First-principles data

## cobalt monosilicide (100) [P2_13] on top of silver hexafluorotantalate (001) [P4_2/mcm]
r²SCAN+rVV10 results
remark: this method failed a lab check: work of separation
work of separation: 0.87 J m-2

## calcium cyanamide (01-12) [R-3m] on top of indium monoselenide (0001) [P6_3/mmc]
r²SCAN+rVV10 results
work of separation: 0.32 J m-2
minimum interfacial distance: 3.22 Å
potential step due to the interface dipole: -0.14 eV

## bismuth (0001) on top of hafnium disilicide (111)
r²SCAN+rVV10 results
work of separation: 0.76 J m-2
wetting angle: 0 deg
interfacial spacing d: 2.37 Å

## barium titanate (11-20) [R3m] on top of indium nitride (11-20) [P6_3mc]
r²SCAN+rVV10 results
work of separation: 1.27 J m-2
minimum interfacial distance: 2.10 Å
potential step due to the interface dipole: -0.90 eV